PET-OMat-S+D3(BJ) (machine-learned potential) predicts that an ultrathin sheet of ordered BiSbSe1.5Te1.5 (Pm, no. 6) (2L) has a cleavage energy of 0.37 J/m².

HSE06 gives a sheet of Sn2GeSe6 (C2/m) (1 layer) an electron affinity of 5.28 eV.

GGA-PBE predicts that the (010) surface of ZrTiNb2N4 (C2/m) (4.7 Å film) has a work function of 3.57 eV.

GGA-PBEsol gives C substituting for P in GaAlPSb (R3m) (1 in 7) a substitution energy of 2.38 eV.

r²SCAN gives a Se substitutional on P in NbAsP (C2/m, no. 12) (1/12 substitution) (remark: doubtful: it includes the strain energy of another functional's geometry) a substitution energy of 0.05 eV.

EAM (force field) gives Pd2CoFe (Pmmm, no. 47) a volume of 13.2 Å³ per atom.

BLYP gives Al3Ni4CoSi2 (Amm2, no. 38) (remark: doubtful: it includes the strain energy of another functional's geometry) an energy of mixing from CoNi4Al5 and CoNi4Si5 in the Cmmm structure of -44.24 meV/atom.

rev-vdW-DF2 gives a sheet of alpha-GeSe (Pnma) (2 layers) (remark: doubtful) a hole mass (harmonic mean over directions) of 0.218 m_e.

GGA-PBEsol predicts that the (11-20) face of Be4CdS3Se2 (R3m, no. 160) (d_slab = 3.6 Å) has an electron affinity of 3.23 eV.

LDA gives the (100) face of FeAsS (P2_1/c, no. 14) (d_slab = 15.6 Å) (remark: doubtful) a surface energy of 1.42 J/m².

r²SCAN predicts that the (11-20) face of ordered Hg0.5Zn0.5Se0.5Te0.5 (P3m1, no. 156) (d_slab = 8.6 Å) has a mean distance to the nearest neighbour of 2.514 Å, a distance between the film's outermost nuclei of 6.881 Å and a shortest distance between two atoms of 2.374 Å.

r²SCAN predicts that the (110) face of B2 SiRu (d_slab = 6.2 Å) has a work function of 4.88 eV.

GGA-PBE gives the (001) face of bcc Hg (d_slab = 5.7 Å) an ionization potential of 5.48 eV.

In experiments on W (Im-3m), the mean surface energy is 2.9 J/m². LDA gives the (111) face of W (d_slab = 7.4 Å) (remark: doubtful: it includes the strain energy of another functional's geometry) a surface energy of 4.07 J/m².

PBE+D4 predicts that Al3Ga2InP6 (Cm, no. 8) has a formation energy of -0.46 eV per atom.

r²SCAN predicts that SnGeO4 (Pc) has a density of 4.190 g/cm³, a mean distance to the nearest neighbour of 1.811 Å, a lattice constant a of 5.181 Å, a lattice constant b of 7.780 Å, a lattice constant c of 5.029 Å and a β of the conventional cell of 93.32 °.